Calculated properties

At the r2SCAN level, orthorhombic YbFe2Al10 (space group Cmcm, no. 63) shows a mean Bader effective charge QB of Fe of -4.00 e and a mean Bader effective charge QB of Al of 0.67 e.
According to r2SCAN, Pd4CuAu4 (space group I4/mmm) has a magnitude of e²qQ/h at the Au site of 65.0 MHz and a highest NQR transition frequency for Au of 32.5 MHz.
According to r2SCAN shifted to the HSE06 gap, monoclinic LiCaNpN3 (space group P21/m, no. 11) has an energy at which direct absorption first reaches 10 per micrometre of 3.10 eV.
At the r2SCAN + SOC level, hexagonal Zr6MnSe2 (space group P-62m, no. 189) shows an orbital magnetic moment of manganese with spins along c of 0.003 Bohr magnetons and a manganese orbital moment m_orb for S ∥ a of 0.001 Bohr magnetons.